With binary-encounter-Bethe (BEB) theory on G0W0 levels//ωB97X-D3(BJ), we obtain for gaseous Ga(vinyl) (name: vinylgallium) (remark: not checked against measurements) a ⟨σ<sub>ion</sub> v⟩ for Maxwellian electrons at kT_e = 2 eV of 5.8e-16 m³/s, a ⟨σ<sub>ion</sub> v⟩ for Maxwellian electrons at kT_e = 3 eV of 3.4e-15 m³/s, a ⟨σ<sub>ion</sub> v⟩ for Maxwellian electrons at kT_e = 5 eV of 1.7e-14 m³/s and a ⟨σ<sub>ion</sub> v⟩ for Maxwellian electrons at kT_e = 10 eV of 7.4e-14 m³/s.
Calculations on a surface Zn atom (bonded to H and 3 O; 1.4 Å below the adsorbate-free surface's top heavy atom) beside reacted B2H6 (rearranged) on hydroxylated wurtzite ZnO(0001), with 5.6 bridging OH per nm² (coverage 0.92 per nm²) with r2SCAN ΔSCF on r2SCAN+rVV10 geometries (remark: its lab check passed, but had no case like this; the slab has an unscreened polarization field; the slab's own field lowers the top's lines by roughly 0.2 eV against the substrate's; other products may be lower) yield a Zn 2p3/2 core-level shift with respect to the substrate line of 0.41 eV and a Zn 2p3/2 CLS in the initial-state approximation, relative to the substrate peak of 0.50 eV.